DFT results

1. InGa5N5As in Cm, neutral vacant N site (site 1 of 5), 36-atom supercell, referenced to the pure elements: r2SCAN+D3(BJ)-ATM formation energy 2.02 eV
2. LaGa2Ge2 in P-3m1, neutral interstitial Ge, 30-atom supercell, referenced to the pure elements: r2SCAN+D3(BJ) (remark: doubtful: it includes the strain energy of another functional's geometry) formation energy 1.14 eV
3. TaPt4Zn3 in P4/mmm, neutral Pt vacancy (next to 4 Pt, 4 Ta and 4 Zn), 32-atom cell, from the pure elements: OFR2 (remark: doubtful: it includes the strain energy of another functional's geometry) formation energy 2.58 eV
4. Li2WF6 in P-31m, neutral interstitial W, 27-atom supercell, referenced to the pure elements: r2SCAN meta-GGA formation energy 2.50 eV